Simulation summary

We ran rev-vdW-DF2 on the TS for inward diffusion of P at Sc-terminated ScSi(010) (axes c < a < b, 1.7 P atoms/nm², between its most stable site on the surface and that 2.15 to 4.3 Å deep) (remark: run without spin, though it may be magnetic; the saddle leads to a state with a displaced host atom) and found that its lower transverse-mode frequency of phosphorus in the rigid-lattice approximation is 343 cm⁻¹ and its P vib. freq. (fixed host, higher of 2 modes ⊥ to path) is 397 cm⁻¹.